GaAlSb2 (P-4m2), Cl on Sb's site, an ordered alloy by r2SCAN+rVV10 => Bader charge of the Cl atom in charge state +2 -0.90 e, Bader charge of the Cl atom in charge state 0 -0.95 e, Bader charge of the Cl atom in charge state -1 -0.96 e
Cl_N in an amorphous HfO₂/amorphous SiO₂ stack between TiN(001) electrodes with 1.7 excess O per nm², in the electrode's outer plane at interface 1 (with the amorphous HfO2), at a site bonded to 5 Ti, 8.6×10¹³ per cm² by LAK (remark: one site in one model) => chlorine Bader charge -0.81 e